In experiments on FeVO4 (P-1), the formation enthalpy is -277.72 kcal/mol (298 K).
Task: estimate the PBE+U result for FeVO4 (iron orthovanadate) (space group I-4).
Answer: energy of formation -2.10 eV per atom

Task: estimate the r2SCAN meta-GGA result for LiPt (space group Fd-3m).
Answer: energy of formation -0.42 eV per atom

Task: estimate the r2SCAN+U result for Li5Cr9Mo2O19 (space group P1).
Answer: energy of formation -2.26 eV per atom

Experiment gives Na2TeO4 (phase not stated) a formation enthalpy of -1309 kJ/mol, or -1.938 eV/atom.
Q: What does DFT (PBE) give for Na2TeO4 (sodium tellurate(VI)) (space group C2/c)?
A: The energy of formation is -1.37 eV per atom.

Task: estimate the r2SCAN meta-GGA result for TlCaCl3 (thallium calcium chloride) (space group Pm-3m).
Answer: energy of formation -2.10 eV per atom

Task: estimate the DFT (PBE) result for ScFe2Ir5 (space group I4/mmm).
Answer: energy of formation -0.34 eV per atom

Task: estimate the r2SCAN meta-GGA result for NaTl3Se4 (space group P4/mcc).
Answer: energy of formation -0.52 eV per atom

Task: estimate the r2SCAN meta-GGA result for SrCaMgIrO6 (space group P1).
Answer: energy of formation -2.30 eV per atom

Q: What does r2SCAN+rVV10 give for InTeBr (space group P2_1/c)?
A: The energy of formation is -0.69 eV per atom.

Task: estimate the r2SCAN meta-GGA result for SrRhAsH (space group P4/nmm).
Answer: energy of formation -0.87 eV per atom

Q: What does r2SCAN+rVV10 give for InP3 (indium triphosphide) (space group R-3m)?
A: The energy of formation is -0.15 eV per atom.

Q: What does PBE0 give for BaBeF4 (barium beryllium fluoride) (space group Pnma)?
A: The energy of formation is -3.82 eV per atom.